Simulation summary

Q: What does HSE06 hybrid DFT give for five-layer Aurivillius Ti5Bi4Sr2O18 in Aea2?
A: The mean atomic volume is 13 Å³/atom.

Q: What does r2SCAN meta-GGA give for antifluorite potassium telluride?
A: The clamped-ion dielectric permittivity ε(∞) is 3.24.

Task: estimate the r2SCAN meta-GGA result for Al4La3Si6 in P-3m1.
Answer: mean atomic volume 22 Å³/atom

Task: estimate the G0W0 from r2SCAN (with r2SCAN's spin-orbit coupling added) result for As2Te2Se in R-3m.
Answer: calculated G0W0+SOC direct band gap 0.60 eV and calculated G₀W₀+SOC gap difference E_g(direct) − E_g(fundamental) 0.07 eV

Task: estimate the r2SCAN meta-GGA result for Ga2LiNaSi4O12 in C2.
Answer: formation energy -2.7 eV per atom

Q: What does HSE06 hybrid DFT give for HgMg4S5 in R3m?
A: The κ_L along a at room temperature (HSE06, BTE) is 10.86 W/(m K), the κ_lat along the b axis at room temperature from the phonon Boltzmann equation in HSE06 is 10.86 W/(m K), the κ_L,c (300 K, BTE, HSE06) is 1.58 W/(m K), the cutoff MFP giving half of the total lattice thermal conductivity at room temperature by the BTE with the HSE06 hybrid functional is 24.9 nm, the κ_L,avg (300 K, isotopically pure, BTE, HSE06) is 8.09 W/(m K) and the four-phonon scattering rate normalized to the total rate for heat-carrying phonons at room temperature (BTE at the HSE06 level) is 18.2 %.

Q: What does Boltzmann equation in the hybrid HSE06 give for boron subarsenide (B6As) (temperature: 300)?
A: The average κ_L at room temperature (HSE06, BTE) is 152.85 W/(m K), the smallest principal value of the HSE06 BTE lattice thermal conductivity tensor at room temperature is 132.22 W/(m K), the ratio of maximum to minimum directional lattice thermal conductivity at room temperature from the Boltzmann transport equation with HSE06 is 1.23, the mode-averaged relative phonon linewidth ⟨Γ/ω⟩ (HSE06 + BTE, 300 K) is 0.17 % and the coherence fraction κ_C/κ_L at room temperature (HSE06, BTE) is 0.12 %.
Experiment gives it a thermal conductivity of 1.2 W/(cm K) (single crystal, 298 K).

Task: estimate the DFT (PBEsol) result for Nb2Ta2Ti in C2/m (wavelength: 633, thickness: 10).
Answer: lowest of the three principal plasma energies 5.85 eV, middle principal plasma frequency normalised by the highest 0.97, R(633 nm) 56 %, −ε′/ε″ (633 nm) 0.33, L* 77 and color coordinate a* 3

Q: What does r2SCAN meta-GGA give for HfIn3O6 in R-3?
A: The magnetic moment per atom is 0.0 μB/atom.

Task: estimate the r2SCAN meta-GGA result for TiLu2O5 in Cmcm.
Answer: optical dielectric constant calculated with r2SCAN 4.18

Task: estimate the r2SCANh result for Ta2Bi4O11 in P-1.
Answer: formation energy -2.1 eV per atom

Task: estimate the r2SCAN meta-GGA result for Hf4MgN5 in I4/m.
Answer: width of the transparency window above the lowest plasmon 0.80 eV, energy width of the hyperbolic regime 0.00 eV, CIE 1976 a,b chroma 24, L* 89, color coordinate a* -5 and b* value 23